According to HSE06 ΔSCF on r²SCAN+rVV10 geometries, a surface Al atom (bonded to 3 O, and to F of the adsorbate; 0.3 Å above the adsorbate-free surface's top heavy atom; one of 2 alike) beside the adsorbed product of the step MoF6 → MoF5* + F* on pristine α-Al2O3(0001) (adsorbate coverage of 0.73 per nm²) (remark: its lab check passed, but had no case like this; the product may have lower forms) has a binding energy offset of the aluminum 2p3/2 photoemission peak from the substrate's own peak of 0.55 eV.